We ran ωB97M-V//r²SCAN+rVV10 on the reaction [C5H7O2]* + HfCl4 → Cl* + [C5H7O2]HfCl3* at a full inhibitor layer of acetylacetone (enol) (bound by Hacac + OH* → C5H7O2* + H2O; 3.1 per nm²), less one molecule per cell, on amorphous Ta$_2$O$_5$ surface with an OH density of 4.7 nm⁻² (supercell area of 1.27 nm²) (remark: not checked against measurements; one patch of a glass that a learned potential made; the slab has a lower form) and found that its reaction energy to the adsorbed products, relative to the separated reactants is -1.06 eV.

When an N vacancy near the interface of SiO2 on the polar faces of GaN (3.9 Å into the GaN from interface 1, the Ga face, (0001), of GaN against SiO2, at a site bonded to 4 Ga) is calculated with DFT-r2SCAN (remark: one site in one model; one charge is only metastable; the same calculation in HSE06 missed its lab check), the +2/+1 trap level above the GaN valence band edge is -0.04 eV and the 0/-1 trap level above the GaN valence band edge is 2.37 eV.

When an O atom (in O2; bonded to O, and to C of the surface) of reacted O2 (turned into CH3O2 (with CH3 from the slab, on Si)) on α-cristobalite SiO2(101) with 4.9 Si-CH3 per nm² (coverage 0.61 per nm²) is calculated with r²SCAN on r²SCAN+rVV10 geometries (remark: other products may be lower; less sure, as electrons probably drifted into a level that the hole pulls down), the O Bader charge (core-hole state, incl. hole charge) is -0.33 e and the gain in QTAIM electron population of the adsorbate due to the core hole (exaggerates the charge transfer) is 0.43.

When the reaction EtOH → OEt* + H* (by O-H scission, opening one of the surface's Si-Si bonds; EtOH = ethanol) on Si(100)-(2×1) with two H per dimer, one on each dimer atom (A = 1.18 nm², P = 10 Pa) is calculated with transition-state theory on HSE06-D3(BJ)//r²SCAN+rVV10 (remark: r2SCAN+rVV10 missed its lab check on sticking probabilities), the Arrhenius activation energy of the reaction from the adsorbed state at 250 °C is 1.10 eV, the log10[k(250 °C)/s⁻¹] for the adsorbed precursor state reacting is 1.1, the log10 of the backward rate constant (s⁻¹) at 250 °C is -3.6 and the log10 of the fraction of impinging molecules that react at 250 °C is -12.2.

When the aqueous cleavage of the Si-As bond of Si(OH)3-AsH2 (a cluster model of arsenic-doped silicon) by HF (microsolvated by 3 extra waters, 1 mol/L etchant, associative route) is calculated with ωB97M-V/C-PCM//B3LYP-D4 (remark: this method missed its lab check), the effective activation Gibbs energy at 25 °C (maximum rise above the lowest preceding minimum, reactants included) is 64.3 kJ/mol and the log10 of the pseudo-first-order Eyring rate constant per bond in s⁻¹ at 25 °C and 1 mol/L etchant is 1.5.

We ran DD-PBE0 on interstitial H in amorphous In-Ga-Zn oxide (In:Ga:Zn = 2:1:3) (Fermi level at the conduction band minimum, against ½H2) (remark: a learned potential made the glass; not checked against measurements) and found that its standard deviation of the formation energy over sites, charge state +1 is 0.23 eV and its RMS deviation of the formation energy from its site average (q = -1, q = -1 limited to hydride configurations) is 0.31 eV.

We ran r²SCAN+SOC on Na$_3$Hg$_2$ [P4$_2$/mnm] (DFT-r2SCAN optimised crystal structure) and found that its ρ₀λ product along a (constant mean free path approximation) is 40.5 ×10⁻¹⁶ Ω m², its (ρ₀λ)_c, constant mean free path is 21.7 ×10⁻¹⁶ Ω m² and its resistivity times electron mean free path (same λ for all states, from the directional mean of the conductivity) is 31.4 ×10⁻¹⁶ Ω m².

We ran r²SCAN with semicore states on an O atom (bonded to 2 In and 1 Ga at 1.82 to 2.29 Å) in amorphous multicomponent oxide with In, Ga and Zn cations in a mole ratio of 2:2:1 (pristine, quenched model 7) (remark: such values missed their lab check; a learned potential made the glass) and found that its C_Q (e²qQ/h) of ¹⁷O is -3.92 MHz.

When the reaction [C6H6N]* + MoCl5 → Cl* + [C6H6N]MoCl4 at a full inhibitor layer of aniline (bound by aniline → C6H6N* + ½ H2; 4.5 per nm²) on clean TiN(100) surface (supercell area of 1.78 nm²) is calculated with rev-vdW-DF2//r²SCAN+rVV10 (remark: not checked against measurements; in the adsorbed product the ligand only bridges to the surface; other bonds change too), the reaction energy to the adsorbed products, relative to the separated reactants is -0.73 eV.

When an O atom (bonded to 4 Zn; 3.47 Å from the defect) at interstitial H (charge +1; as a hydroxyl; nearest metals Zn at 2.4 Å, Zn at 2.5 Å, Zn at 2.6 Å, Zn at 2.6 Å and Zn at 2.7 Å) in amorphous indium zinc oxide with an atomic In:Zn ratio of 1:5 is calculated with DFT-r2SCAN (remark: not checked against measurements; a learned potential made the glass; includes a lasting rearrangement of the glass; without the cell's charged background, about 0.2 eV higher per unit of positive charge; with the core hole its sign may differ), the initial-state O 1s core-level binding energy shift relative to the O average in the defect-free film is -0.01 eV and the initial-state ΔBE(O 1s) vs. the same atom without the defect is 0.34 eV.

When the Si–C cleavage reaction Si(OH)$_3$–CH$_3$ + OH⁻ + N(CH$_3$)$_4$⁺ in water (cluster model of low-κ OSG) (1 M pre-complexed etchant, +3 explicit H2O, associative route) is calculated with B3LYP-D4/C-PCM (remark: this method missed its lab check; B3LYP-D4 and ωB97M-V disagree, so the saddle may be misplaced), the Gibbs free energy rise ΔG (25 °C, between the two barrier-defining points of ωB97M-V) is 158.9 kJ/mol.

We ran PBEsol + defect scattering theory on Sn on Cu's site in CuAl2 [I4/mcm] (remark: not checked against measurements) and found that its Δρ$_0$,avg/c in the dilute limit is 2.09 μΩ cm per at.%.

When the reaction O-H* + MoO2Cl2 → O-MoO2Cl* + HCl at a full inhibitor layer of ethanol (bound by EtOH + OH* → C2H5O* + H2O; 4.1 per nm²), less one molecule per cell, on amorphous TiO$_2$ surface with an OH density of 4.1 nm⁻² (A = 1.46 nm², P = 10 Pa) is calculated with transition-state theory on ωB97M-V//r²SCAN+rVV10 (remark: not checked against measurements; from a constrained structure, not a true saddle; one patch of a glass that a learned potential made; the products lie above the transition state; with estimated vibrations), the log10[k(400 °C)/s⁻¹] for the adsorbed precursor state reacting is 4.6.

When (2,4-dimethylpentadienyl)(ethylcyclopentadienyl)ruthenium adsorbed on a full inhibitor layer of butanal (bound by butanal → C4H7O* + ½ H2; 3.8 per nm²) on pristine Ru(0001) (supercell area of 1.57 nm²) is calculated with optB88-vdW//r²SCAN+rVV10 (remark: not checked against measurements), the energy of molecular adsorption, with negative values meaning bound is -0.86 eV.

We ran LAK on r²SCAN geometries on a Zn atom (bonded to 4 O at 1.98 to 2.13 Å) in amorphous In-Zn oxide (In:Zn = 1:3) (defect-free, quenched sample 4) (remark: such values missed their lab check; a learned potential made the glass) and found that its ⁶⁷Zn quadrupole coupling C_Q (eQV_zz/h) is -18.4 MHz.

When P$_{\mathrm{O}}$ in rock-salt MgO (ground-state configuration in each charge state) is calculated with DD-r²SCAN (remark: not checked against measurements), the relaxation volume of the defect with charge -1, electron chemical potential at the VBM is 24.6 Å3, the relaxation volume ΔV$_{rel}$ of the -1 charge state, Fermi energy at the conduction band edge is 14.2 Å3, the change in formation energy per unit tensile biaxial strain in the (001) plane for charge state -1 with the Fermi level at the valence band maximum is -388 meV/% and the dE_f/dε (uniaxial stress ∥ [110], tensile ε > 0, q = -1, E$_F$ = E$_{VBM}$) is -182 meV/%.

When gaseous AlMe2(OH)⁻ (doublet, anion of: hydroxodimethylaluminium) is calculated with ωB97X-D3(BJ) (remark: the ion is at best metastable), the Al–C interatomic distance (central atom to ligand) is 2.000 Å, the Al–O distance is 1.774 Å, the C–Al–C valence angle is 112 °, the smallest ∠(C–Al–O) is 109 ° and the maximum C-Al-O angle is 113 °.

When gaseous PMe2Cl is calculated with PBE0-D3(BJ), the dipole moment is 2.41 D, the HOMO energy level is -6.94 eV, the computed E$_{gap}$ (HOMO-LUMO) is 6.47 eV, the zero-point vibrational energy (ZPVE) is 201.5 kJ/mol, the standard entropy S° at 298 K is 323 J/(mol K) and the wavenumber of the strongest IR-active mode in the harmonic approximation is 488 cm⁻¹.

We ran rev-vdW-DF2 on the reaction B2* → 2 B* on Rh(111) and found that its breaking B–B bond length in the transition state is 2.10 Å, its abs(ν$_{imag}$) at the TS, rigid slab is 301 cm⁻¹, its net QTAIM charge on the adsorbate in the transition state is 0.64 e and its ZPE correction to E$_a$,fwd is -0.03 eV.

We ran ωB97M-V//ωB97X-D3(BJ) on gaseous TaHCl2 (name: dichlorohydridotantalum) (remark: a ground state's spin is unsure) and found that its energy change on structural relaxation of the anion after vertical electron attachment is -0.15 eV.

We ran CCSD(T)//ωB97X-D3(BJ) on the gas-phase dissociation GaMe2(OSiH3) → GaMe2 + SiH3O (remark: not checked against measurements) and found that its bond strength (BDE, 0 K) is 5.08 eV.

We ran harmonic transition-state theory on RPBE//rev-vdW-DF2 on the formation of Al(CH3CH(CH2)CH3)2Cl* and RuCl3* from Al(CH3CH(CH2)CH3)2* and RuCl4* on the Al termination of RuAl(100) (remark: the barrier may be too low, as DFT didn't follow the whole path) and found that its log10 of the forward rate constant in site⁻¹ s⁻¹ at 200 °C and unit coverages is 6.2, its log10 of the forward rate constant in site⁻¹ s⁻¹ at 300 °C and unit coverages is 7.3 and its log10 of the forward rate constant in site⁻¹ s⁻¹ at 400 °C and unit coverages is 8.0.

When the Σ17 (223)[1-10] symmetric tilt grain boundary in bcc Ta is calculated with r²SCAN + Landauer transport (remark: this method missed its lab check; may depend on the cell's size; may not be converged), the ASR (area-specific resistance) is 0.601 fΩ m², the R̄ is 50.8 % and the Landauer conductance per unit cross-sectional area is 0.8461 ×10¹⁵ S/m².

When In$_{\mathrm{Cu}}$ in Cu [Fm-3m] is calculated with PBEsol + defect scattering theory, the dilute-limit defect resistivity per at.% is 0.799 μΩ cm per at.%.